DFT results

crystal; space group; system; theory; result
NaCl-type YSb; -; Y-site Hf (HfY), 1/16 substitution; PBEsol; "lattice constant a 6.093 Å; mean distance from the doped site to its 6 nearest neighbours 2.952 Å; change in volume per atom -1.341 %"
PTaO2Se2; No. 6; -; PBEsol; "lattice constant a 5.845 Å; lattice constant b 3.352 Å; lattice constant c 6.367 Å; density 5.729 g/cm³; mean distance to the nearest neighbour 2.085 Å; mean distance from P to its 6 nearest neighbours 2.527 Å"